{"formula": "monoclinic HfO2", "case": "(Ti_Hf–C_O) defect complex", "xc": "DFT (r2SCAN)", "remark": "some electrons of C_O–Ti_Hf(-3) may be the host's own", "binding energy (positive if they attract) (C_O(-2) + Ti_Hf(-1) → C_O–Ti_Hf(-3)) [eV]": -0.48}
{"formula": "delafossite CuCrO2", "case": "(01-15)-oriented surface, terminated by a half layer of Cu over CrO2", "xc": "r²SCAN+U", "empty surface states below conduction bottom [eV]": 0.88, "tensile surface stress averaged over directions [N/m]": 0.5}
{"formula": "NiPt0.75Fe0.25", "sg": "P4/mmm", "case": "random alloy", "xc": "DFT (r2SCAN)", "formation energy [eV per atom]": -0.15}
{"formula": "SrCuTe0.5S0.5F", "sg": "P4/nmm", "case": "disordered solid solution", "xc": "DFT (r2SCAN)", "remark": "The cell didn't keep the structure that is given, since its atoms moved up to 1.4 Å from their sites, so its values are those of a distorted form", "mixing energy [meV/atom]": 12.1, "interaction parameter [eV per shared site]": 0.194, "density [g/cm³]": 5.45, "volume above Vegard's law [%]": 2.1}